When a neutral Ta-on-Ge antisite (site 1 of 2) in YGe2TaO8 [I-4] (24-atom cell) is calculated with hybrid DFT (HSE06), the theoretical max. energy gap near E_F is 4.059 eV, the theoretical ε(lowest unoccupied) − ε(highest occupied) is 0.472 eV, the total spin moment m_s of the cell is 1 Bohr magnetons and the largest atomic spin magnetic moment is 0.596 Bohr magnetons. When La6NbO12 [R-3] is calculated with hybrid DFT (HSE06), the density of states N(E) averaged over approximately E_F ± 0.4 eV is 0.712 states/eV per atom. We ran DFT-PBEsol on the neutral Al vacancy (V(Al)) in Sc2FeAl4Si2 [I4/mmm] (calculated in a cell of 36 atoms) (remark: doubtful: it relaxed to a cell whose proportions differ from the given one's by over 8%) and found that its density of states N(E) averaged over approximately E_F ± 0.4 eV is 0.453 states/eV per atom. We ran HISS+SOC on the (11-20) surface of CdSnO3 [R3c] (5.5 Å film) and found that its CBM depth below vacuum is 4.41 eV.